Calculated properties

formula, system, theory, remark, result
"atomic F adsorbed on fluorinated β-Ga2O3(010), with 2.9 terminal F and 8.7 bridging F per nm²", coverage 0.73 per nm², HSE06-D3//r²SCAN+rVV10, "not checked against measurements; the surface is metastable, as it has a lower form; a bond of the surface opens", "adsorption energy, defined as E(adsorbate/surface) − E(surface) − E(free adsorbate) -1.27 eV; binding energy relative to ½ F2 (negative = more stable than ½ F2) -0.50 eV"
CH3CHCHC(CH3)O adsorbed on Co/Si-terminated CoSi2(110), -, r²SCAN+rVV10//rev-vdW-DF2, the same calculation in rev-vdW-DF2 missed its lab check, "energy of adsorption (negative = exothermic) -2.42 eV; formation energy relative to CH4(g), H2O(g) and H2(g) 3.66 eV"